Calculated properties

crystal	case	functional	remark	result
reaction Al(acac)(CH3)2* → Al(acac)(CH3)* + CH3* on Al/Cu-terminated η2-CuAl(001) (axes b < c < a)	acac: acetylacetonate	rev-vdW-DF2	this method missed its lab check	activation barrier from the adsorbed reactant 0.36 eV; energy of the transition state relative to the gas-phase reactant -1.85 eV
antiferrodistortive TiSrO3	ruthenium-for-titanium substitution, spin state with total moment 2 μB for defect charge +2 and 3 μB for defect charge +1	HISS	depends on the cell's size; may include a distortion of the host itself; such values missed their lab check	vertical emission energy if radiative (electron capture at charge +2) 2.69 eV; vertical photoionization energy (hole release from charge +2) 1.36 eV
ferroelectric orthorhombic HfO2	zirconium-for-hafnium substitution neighboring an oxygen interstitial, charge +1, spin 1/2, about C1 symmetry, nucleus: O with 1 O at 1.31 Å, 1 Hf at 2.14 Å and 1 Zr at 2.20 Å, part of the defect and with the most spin	r2SCAN on HSE06 geometries	this charge is never the stable one; the electron may be partly the host's own; the sign means little, as η is near 1	quadrupole coupling eQVzz/h of ¹⁷O -13.3 MHz
six-coordinated surface site of ScF3(100)	ligand transfer F* + AlCl(CH3)2 → CH3* + AlFCl(CH3), which hands CH3 to a top Sc atom (originally bonded to 6 F), 1.62 nm² slab cell	RPBE//r2SCAN+rVV10	not checked against measurements	adsorption energy before reaction (negative if bound) -0.57 eV; reaction energy (from the separated reactants to the separated products) 0.73 eV; reaction energy (from the separated reactants to the adsorbed products, before desorption) -0.68 eV; desorption energy of the gaseous product 1.41 eV